formula & system & theory & remark & layer-averaged cation Bader charge (cation layer 1 from the surface, mean of top and bottom) [e] & layer-averaged cation Bader charge (cation layer 2 from the surface, mean of top and bottom) [e] & layer-averaged cation Bader charge (cation layer 3 from the surface, mean of top and bottom) [e] \\
\hline
a free-standing (100) film of 6 cation layers cut from antipolar orthorhombic (Pbca) Hf0.5Zr0.5O2 & indexed on a 10.0 × 5.2 × 5.1 Å cell, Hf and Zr in alternate planes, with 1 NH3 taken up on each face per 27 Å² cell & r2SCAN+rVV10 & not checked against measurements & 2.59 & 2.66 & 2.67 \\
a free-standing (010) film of 5 cation layers cut from monoclinic (P21/c) HfO2 & bare & r2SCAN+rVV10 & not checked against measurements & 2.61 & 2.64 & 2.65 \\